| crystal | space group | system | method | theoretical band gap E_g [eV] | lab value |
|---|---|---|---|---|---|
| rhombohedral RhSc3S6 | R-3, no. 148 | - | HSE | 1.49 | - |
| β-Si3N4 | P63/m | +1% biaxial strain in the (0001) plane | TPSSh | 5.41 | unstrained Si3N4 (amorphous): band gap 5.0 eV (stoichiometric) |